Compound & Symmetry & Theory & Remark & Isotropic shear modulus [GPa] & Isotropic Young's modulus [GPa] & Isotropic Poisson's ratio & Elastic constant C11 [GPa] & Elastic constant C12 [GPa] & Elastic constant C13 [GPa] \\
\hline
orthorhombic PbBi$_{2}$S$_{4}$ & Pnma, orthorhombic & PBE & it relaxed far from the starting structure & 15.8 & 40.5 & 0.286 & 43.1 & 15.2 & 7.2 \\